Calculated properties

1. VZrHf2N4 [Pmmm], under 3 GPa pressure: HISS calculated band gap 0.00 eV
2. cubic SnK2Cl6, biaxial ε_∥ = -1%, (001) plane: HSE06@PBE calculated band gap 3.71 eV
3. Sn4Co [P4/nbm], biaxial ε_∥ = -0.5%, (001) plane: HSE calculated band gap 0.00 eV
4. Co2ZrSi2 [I4/mmm], -2% uniaxial strain along [100]: HSE calculated band gap 0.00 eV
5. Ag2SiSe3 [Cc], under 3 GPa pressure: DD-PBE0 calculated band gap 1.76 eV
6. AlSeF [P-1], constrained to the AlTeF lattice: HSE06+D3(BJ) calculated band gap 3.82 eV
7. PtPdRb2O4 [Amm2]: DFT-LDA calculated band gap 0.00 eV
8. Al2CoIr [P4/mmm], biaxial ε_∥ = +2%, (001) plane: HSE calculated band gap 0.00 eV
9. HgAu2GeS3Se [Cm]: LDA+U (remark: doubtful: the gap is so narrow that the bands may be crossed or inverted) calculated band gap 0.10 eV
10. ikunolite (Bi4S3) [R-3m]: HLE17 calculated band gap 0.00 eV
11. TiZr3O8 [P-43m], under 7.5 GPa pressure: GW (G0W0@PBEsol) calculated band gap 5.48 eV
12. Hf4N2O5 [I4cm]: AM05 calculated band gap 2.77 eV
13. NiNbGe2 [P4/nmm], spins ferromagnetic: AM05 calculated band gap 0.00 eV
14. Ga2In4As3Sb3 [P3m1]: DFT-LDA calculated band gap 0.00 eV
15. NbVO5 [P4/nmm], +1.5% strain along [100], no Poisson relaxation: HSE06+D3(BJ) calculated band gap 2.75 eV
16. FePd2Ni [P2/m]: r²SCAN+SOC calculated band gap 0.00 eV
17. C16H8Se3 [P2_12_12_1]: HSE06+D3(BJ) calculated band gap 3.31 eV
18. ZrPbO3 [P2_1/m], under uniaxial strain of -1.2% in the [010] direction: r²SCAN calculated band gap 3.26 eV
19. TiVGe2 [Pmm2], -3% biaxial strain in the (100) plane: LAK calculated band gap 0.00 eV
20. GaHg2NaSe3S [Cm]: evGW0@r²SCAN calculated band gap 1.24 eV
21. ZrIrAl [P-62m]: HSE calculated band gap 0.00 eV
22. W3Mo2Ru3 [Pm]: HSE calculated band gap 0.00 eV
23. AlPt2Ti [P4/mmm], constrained to the TiCu2Al lattice: HSE calculated band gap 0.00 eV
24. Cu2HPSe4 [P1]: HSE calculated band gap 1.64 eV
25. HgZn7Se7Te [P3m1], under uniaxial strain of -2% in the [0001] direction: PBE0 calculated band gap 1.93 eV
26. ZnCdS2 [Pna2_1]: PBE0 calculated band gap 3.34 eV
27. W4Nb [I4/m]: r²SCAN calculated band gap 0.00 eV
28. SrCaO2 [R-3m], -1% biaxial strain in the (0001) plane: HSE calculated band gap 4.93 eV
29. NaLaNb2O6 [P4/mmm]: AM05 calculated band gap 0.00 eV
30. UAsSe [I4/mmm]: r²SCAN calculated band gap 0.00 eV [measured: UAsSe (PbFCl type, P4/nmm): band gap = 0 eV (metallic, no gap)]
31. Bi2CoLa4 [Cmmm]: HSE calculated band gap 0.00 eV
32. PbHg4Te5 [R-3m]: GGA-PBEsol calculated band gap 0.00 eV